compound & case & theory & remark & log10 of the uptake rate on W(110) over that on SiO2 (150 °C) & log10 of the uptake rate on W(110) over that on SiO2 (250 °C) & log10 of the uptake rate on W(110) over that on SiO2 (350 °C) \\
\hline
clean tungsten (110) versus OH-terminated amorphous SiO$_2$ (4.1 OH/nm²) & initial uptake of (cyclopentadienyl)tris(dimethylamido)hafnium after the inhibitor isopropanol (100 Pa; a layer with a one-molecule gap in each cell wherever it stays), precursor supplied at 10 Pa & transition-state theory on r²SCAN+rVV10 (no better than guessing on published processes) & this method missed its lab check on sticking probabilities; first steps on ideal surfaces, not a film's selectivity; one patch of a glass that a learned potential made; the slab has a lower form; this approach missed its lab check on selectivity; uptake on SiO2 is rough; uptake on W(110) is rough & -12.6 & -12.3 & -12.1 \\